PdCrO4 [Cmmm] / PBEsol+DMFT / max. long-lived d moment (PM state): 1.971 μB / largest instantaneous d-electron local moment: 2.386 μB / quasiparticle mass enhancement 1/Z: 2.495
tetragonal Mn-Zn-Ga compound Mn5ZnGa4 [P4/mmm] / PBEsol+DMFT / max. long-lived d moment (PM state): 2.637 μB / largest instantaneous d-electron local moment: 3.011 μB